A random alloy of NiMn0.25Rh0.75F6 (R-3) was studied in r2SCAN+U, where its mean nearest neighbour distances (Mn–F) equals 1.82 Å and its mean nearest neighbour distances (Rh–F) equals 1.92 Å.